Calculations on polar orthorhombic (Pca21) HfO2 with Y on 6.25% of the cation sites and compensating vacancies on 1.56% of the O sites (ε = 0% (biaxial), (111) film, Hf30Y2O63 SQS supercell, uniform P reversal, oxygen moving across the cation planes via a Pbcm structure) with HSE06 on r2SCAN+rVV10 geometries yield a calculated bandgap energy (at the transition state) of 4.88 eV.
With r2SCAN+rVV10, we obtain for the tetragonal (P42/nmc) phase of ZrO2 doped with Al on 12.5% of cation sites, with 3.12% of the O sites vacant for charge compensation (on a (111) polar-phase template at -2% epitaxial strain, in its own energetically favored orientation, one Zr28Al4O62 quasirandom configuration) (remark: not checked against measurements; the tetragonal cell is distorted, and is tetragonal only on average) a calculated bandgap energy (counting any defect levels) of 4.27 eV.
With HSE06 on r2SCAN+rVV10 geometries, we obtain for Pca2₁ HfO2 with Ca on 3.12% and Ta on 6.25% of the cation sites (mechanically free, single SQS configuration Hf29Ta2CaO64, uniform polarization flip, spacer layers turn polar and polar layers turn into spacers) (remark: another path to the same state is lower) a calculated bandgap energy (at the transition state) of 5.80 eV.
With HSE06 on r2SCAN+rVV10 geometries, we obtain for a CuInP2S6-type monolayer of CuBiP2Se6 (relaxed from a polar start, dipole pointing up) (remark: not checked against measurements; another form is lower than the polar one) a calculated bandgap energy of 2.24 eV.
With HSE06 on r2SCAN+rVV10 geometries, we obtain for antipolar orthorhombic (Pbca) Hf0.5Zr0.5O2 co-doped with 6.25 cat.% La and 6.25 cat.% P (unstressed, disorder represented by a single Hf14Zr14La2P2O64 quasirandom cell) (remark: not checked against measurements) a calculated bandgap energy (counting any defect levels) of 5.15 eV.
Calculations on Pca2₁ HfO2 with Sr on 6.25% and Mo on 6.25% of the cation sites (unstressed, disorder represented by a single Hf28Sr2Mo2O64 quasirandom cell) with HSE06 on r2SCAN+rVV10 geometries (remark: not checked against measurements) yield a calculated bandgap energy (counting any defect levels) of 3.14 eV.
With PBEsol, we obtain for polar orthorhombic (Pca21) ZrO2 with Sr on 6.25% of the cation sites and compensating vacancies on 3.12% of the O sites (on a (001) polar-phase template at +2% epitaxial strain, in its own energetically favored orientation, one Zr30Sr2O62 quasirandom configuration) (remark: not checked against measurements) a calculated bandgap energy (counting any defect levels) of 3.51 eV.
Calculations on polar orthorhombic (Pca21) ZrO2 ((011) film at +3% biaxial strain) with HSE06 on r2SCAN+rVV10 geometries (remark: not checked against measurements) yield a calculated bandgap energy of 5.49 eV.